crystal	system	theory	remark	result
otherwise uncovered silicon (001) surface with 2×1 periodicity	reaction AsH* → As* + H* (decomposition of an adsorbed fragment; the group's H moves to a surface Si atom that is two bonds from its site) bridging the two atoms of one dimer (Si and Si), lateral cell area of 2.36 nm²	r2SCAN+rVV10	-	d(H–Si) at the TS (bond formed) 1.73 Å; d(As–H) at the TS (bond cleaved) 2.09 Å; lower-bound estimate of the transition structure's imaginary frequency 740 cm^-1
otherwise clean Si0.5Ge0.5(001)-2×1, strained to the lattice of Si (−2.0%)	reaction SiH2Cl* → SiHCl* + H* (decomposition of an adsorbed fragment; the group's H moves to a surface Si atom that is two bonds from its site, and its Si atom bonds to a surface Ge atom that is two bonds from its site) at the two atoms of one dimer (Si-SiH2Cl and Si-Cl), 2.36 nm² cell	r2SCAN+rVV10	one random arrangement of the alloy; the saddle may be that of another motion	d(H–Si) at the TS (bond formed) 1.51 Å; d(Si–Ge) at the TS (bond formed) 4.79 Å; d(Si–H) at the TS (bond cleaved) 3.10 Å; lower-bound estimate of the transition structure's imaginary frequency 24 cm^-1
otherwise H-saturated 4H-SiC(0001)	reaction C2H5* → H* + C2H4(g) (β-hydride elimination; the group's β H atom goes to the Si atom that bore the alkyl) at two neighbouring top atoms (Si-C2H5 and Si-H), lateral cell area of 0.98 nm²	r2SCAN+rVV10	-	d(H–Si) at the TS (bond formed) 1.63 Å; d(C–H) at the TS (bond cleaved) 1.70 Å; TS bond length of the shorter of the two Si–C bonds that are cleaved 2.45 Å; transition-state interatomic distance of the Si–C bond broken in the reaction, larger of two values 2.46 Å; lower-bound estimate of the transition structure's imaginary frequency 489 cm^-1